{"compound": "orthorhombic KTlCdSnTe4(010)", "space_group": "I222, #23", "system": "film 8.4 angstroms in thickness", "method": "HISS", "calculated smallest direct gap [eV]": 2.464}
{"compound": "AgZnAsO4", "space_group": "I-4", "system": "(100) surface, 7.5 Å film", "method": "HSE06", "calculated smallest direct gap [eV]": 2.812}
{"compound": "orthorhombic Sr3AsBi", "space_group": "Pmmn, #59", "method": "HSE06", "calculated smallest direct gap [eV]": 1.199}
{"compound": "tetragonal TlS", "space_group": "I4/mcm", "system": "(101) surface, 5.1 Å film", "method": "SCAN", "calculated smallest direct gap [eV]": 1.676, "measured": "TlS (TlS II, α-NaFeO2 type, R-3m): optical gap = 1.0 eV (298 K, metastable high-pressure phase, measured at ambient pressure; approximate, ±0.1 eV, optical absorption)"}
{"compound": "ScGaAl2O6", "space_group": "P-3m1", "system": "(10-10) surface, 5.4 Å film", "method": "PBEsol", "calculated smallest direct gap [eV]": 2.231}
{"compound": "orthorhombic Sc2InN3", "space_group": "Cmcm, #63", "method": "r2SCAN", "calculated smallest direct gap [eV]": 1.312}
{"compound": "HgZn4S2Te3", "space_group": "Cm", "system": "(010) surface, 4.1 Å film", "method": "HISS+SOC", "calculated smallest direct gap [eV]": 3.353}
{"compound": "trigonal Pd2TeSe6(11-20)", "space_group": "P-31m, #162", "system": "film 10.1 angstroms in thickness", "method": "HSE12s", "calculated smallest direct gap [eV]": 1.092}
{"compound": "rhombohedral HgZn3S3Se(11-20)", "space_group": "R3m, #160", "system": "film 5.9 angstroms in thickness", "method": "HSE06", "calculated smallest direct gap [eV]": 2.727}
{"compound": "tetragonal Cs2TlVSe4(100)", "space_group": "I-42m, #121", "system": "film 4.2 angstroms in thickness", "method": "HSE06", "calculated smallest direct gap [eV]": 2.561}
{"compound": "gamma-CuI", "space_group": "F-43m", "system": "(110) surface, 8.4 Å film", "method": "HSE06", "calculated smallest direct gap [eV]": 3.047, "measured": "bulk CuI (γ, F-43m): band gap = 3.1 eV (direct)"}
{"compound": "orthorhombic AuInTe2", "space_group": "Pccm, #49", "system": "ultrathin sheet, 1 layer thick", "method": "rVV10", "calculated smallest direct gap [eV]": 1.758}